formula  space group  case  method  remark  result
tetragonal Ir<sub>2</sub>Ni (001) surface  I4/mmm, #139  5.4 Å film  PBEsol  -  electronic density of states near the Fermi level (within about 0.2 eV) 1.535 states/eV per atom
tetragonal HfZr<sub>2</sub>Cu (110) surface  P4/mmm, #123  4.4 Å film  mBEEF  -  workfunction 3.9 eV
orthorhombic SrI<sub>2</sub> (010) surface  Pbca, #61  15.2 Å film  HSE06  -  VBM depth below vacuum 7.2 eV
SrY3In2  Pmc21  (110) surface, 4.7 Å film  BLYP  -  workfunction 2.3 eV
orthorhombic ordered MgS<sub>0.6</sub>Te<sub>0.4</sub>  Immm, #71  -  PET-OMat-S (machine-learned potential)  -  G<sub>VRH</sub> 38.69 GPa; Young's modulus E in the Hill approximation 95.09 GPa; highest zone-center phonon frequency of the computed cell 316.6 1/cm; ν<sub>H</sub> 0.229; longitudinal wave speed c<sub>L</sub> in a polycrystal 5.468 km/s; v<sub>t</sub> (polycrystal) 3.243 km/s
rhombohedral NiAgCu<sub>2</sub> (11-20) surface  R3m, #160  7.9 Å film  LDA  -  workfunction 4.4 eV
tetragonal Ca<sub>5</sub>Ag (110) surface  P4/mmm, #123  5.3 Å film  PET-OMAD-S (machine-learned potential)  -  surface energy 0.5 J/m^2
hexagonal AuBi (10-10) surface  P6<sub>3</sub>/mmc, #194  7.9 Å film  HSEsol  -  computed E<sub>g</sub> 0.0 eV
cubic Co<sub>3</sub>Pd (111) surface  Pm-3m, #221  8.3 Å film  r²SCAN  -  computed E<sub>g</sub> 0.0 eV
trigonal ordered Rb<sub>0.5</sub>K<sub>0.5</sub>AgTe  P-3m1, #164  cobalt atom occupying a silver lattice site (Co<sub>Ag</sub>), 1 in 8  r²SCAN  -  lattice constant a 4.770 Å; unit-cell parameter c 10.02 Å; average nearest-neighbor distance at the 3-coordinate dopant site 2.642 Å; relative change in mean atomic volume -0.706 %
tetragonal Y<sub>3</sub>Ru<sub>2</sub>Au  P4/mmm, #123  -  HSE06  -  electronic density of states near the Fermi level (within about 0.4 eV) 0.410 states/eV per atom
monoclinic MnCoFe<sub>2</sub>Pt<sub>4</sub>Pd<sub>2</sub>Ni<sub>2</sub>  Pm, #6  -  r²SCAN  -  heat of formation -0.2 eV per atom
HT-TiPtGe (010) surface  -  3.9 Å film  HSE06  doubtful: it includes the strain energy of another functional's geometry  surface energy 1.8 J/m^2
rhombohedral GaAl<sub>3</sub>BAs<sub>5</sub>  R3m, #160  -  PBEsol  -  heat of formation -0.2 eV per atom
monoclinic YScHf<sub>2</sub>P<sub>4</sub>  P2/m, #10  neutral hafnium antisite on the scandium site (Hf<sub>Sc</sub>), 32-atom cell  HSE06  -  electronic density of states near the Fermi level (within about 0.4 eV) 0.293 states/eV per atom
CaIr2Ge2  I4/mmm  -  r2SCAN+SOC  -  electronic density of states near the Fermi level (within about 0.4 eV) 0.284 states/eV per atom
Mo3SnS4Se4  P3m1  -  SG4  -  electronic density of states near the Fermi level (within about 0.4 eV) 0.158 states/eV per atom
Zr3Pd2Zn  P4mm  neutral Pd vacancy (13-fold site), 24-atom cell  HSE06  -  electronic density of states near the Fermi level (within about 0.4 eV) 0.631 states/eV per atom
triclinic ordered Ge<sub>6.5</sub>Si<sub>0.5</sub>C  P1, #1  lead atom occupying a germanium lattice site (Pb<sub>Ge</sub>) (site 2 of 13), 1 in 26  HSE06  -  substitution energy 0.4 eV
hexagonal CaVB<sub>4</sub>  P6/mmm, #191  neutral missing calcium atom (Va<sub>Ca</sub>), 24-atom cell  PBEsol  -  electronic density of states near the Fermi level (within about 0.4 eV) 0.276 states/eV per atom
tetragonal Na<sub>5</sub>CuO<sub>2</sub>Te  P4/mmm, #123  iodine atom occupying a tellurium lattice site (I<sub>Te</sub>), 1 in 4  r²SCAN  -  lattice constant a 4.704 Å; unit-cell parameter c 8.270 Å; average nearest-neighbor distance at the 12-coordinate dopant site 3.377 Å; relative change in mean atomic volume -0.393 %
hexagonal IrNi<sub>5</sub>  P-62m, #189  -  MACE-MPA-0 (machine-learned potential)  -  C44 72.85 GPa; ν<sub>H</sub> 0.320; longitudinal wave speed c<sub>L</sub> in a polycrystal 5.475 km/s; v<sub>t</sub> (polycrystal) 2.819 km/s; θ<sub>D</sub> from elastic constants 415.0 K
Ti2Sn3S6Se4  P3m1  As substituting for Se (site 1 of 4), 1 in 12  r2SCAN+D3(BJ)  -  lattice constant a 3.618 Å; unit-cell parameter c 30.07 Å; average nearest-neighbor distance at the 3-coordinate dopant site 2.683 Å; relative change in mean atomic volume -0.201 %
YAuBi<sub>2</sub>  -  film with its surfaces parallel to the (101) planes, about 8 Å thick ({112} on the underlying tetragonal axes), with P for the outermost Bi  BEEF-vdW  -  electronic density of states near the Fermi level (within about 0.2 eV) 0.493 states/eV per atom
tetragonal Rb<sub>3</sub>NiO<sub>2</sub> (100) surface  P4<sub>2</sub>/mnm, #136  6.2 Å film  r²SCAN  -  surface energy 0.5 J/m^2
monoclinic TiGeN<sub>2</sub>O  Cc, #9  silicon atom occupying a germanium lattice site (Si<sub>Ge</sub>), 1 in 6  PBEsol  -  substitution energy -2.7 eV
chalcopyrite AgGaTe<sub>2</sub>  -  arsenic atom occupying a tellurium lattice site (As<sub>Te</sub>), 25% As  r²SCAN  -  lattice constant a 6.258 Å; unit-cell parameter c 11.75 Å; average nearest-neighbor distance at the 4-coordinate dopant site 2.480 Å; relative change in mean atomic volume -6.382 %
CaZn2P2  P-3m1  Te substituting for P, 1 in 12  optB88-vdW  doubtful: it includes the strain energy of another functional's geometry  substitution energy 1.1 eV
SnGe9  Cm  B substituting for Ge (site 4 of 5), 1 in 27  HSE06  -  electronic density of states near the Fermi level (within about 0.4 eV) 0.114 states/eV per atom
orthorhombic CrIr<sub>2</sub>Rh  Amm2, #38  neutral hydrogen interstitial defect (H<sub>i</sub>), 32-atom cell  r2SCAN+rVV10  -  electronic density of states near the Fermi level (within about 0.4 eV) 0.863 states/eV per atom; spin polarisation in the vicinity of the Fermi level 32.29 %; total magnetic moment per cell 8.884 μB; maximum atom-resolved spin moment 2.265 μB
monoclinic Ca<sub>2</sub>Ag<sub>3</sub>AuGe<sub>2</sub>S<sub>4</sub>Se<sub>4</sub>  P2, #3  -  PET-MAD-S 1.6 (machine-learned potential)  doubtful: it relaxed to a cell whose proportions differ from the given one's by over 8%  heat of formation -0.8 eV per atom
orthorhombic K<sub>2</sub>LiInAs<sub>2</sub> (010) surface  Cmce, #64  7.8 Å film  HSE06  -  VBM depth below vacuum 2.2 eV